Calculated properties

[PET-OMat-S (machine-learned potential)] HfTi3Cu2 (P4mm): incompressibility = 117 GPa
[r2SCAN] Au3TaSe4 (P-43m): incompressibility = 33 GPa
[PET-OMat-S (machine-learned potential)] Sr2Au4ZnAgAl4 (C2/m): incompressibility = 64 GPa
[SevenNet-0 (machine-learned potential)] Ba3InO (Pm-3m): incompressibility = 42 GPa